First-principles data

ZnLaScCd in F-43m by HSE06 => energy of formation -0.30 eV per atom